First-principles data

Q: What does r²SCAN+D3(BJ) give for an atomically thin sheet of Ga2 Mg2 S2 Se3 in P-3m1 (number of layers: 2)?
A: The mean distance to the nearest neighbour is 2.387 Å, the height between the outermost atoms is 28.02 Å and the mean spacing of the layers is 15.67 Å.